First-principles data

With DFT-r2SCAN, we obtain for tetragonal AlGaN2 (P4/mmm) (-1% axial strain in the [001] direction) an energy relative to the unstrained cell of 0.900 meV/atom and a uniaxial stress, positive in tension of -3.154 GPa.
With DFT-PBEsol, we obtain for marcasite-type iron diselenide (+2% axial strain in the [001] direction) an energy relative to the unstrained cell of 4.161 meV/atom and a uniaxial stress, positive in tension of 4.279 GPa.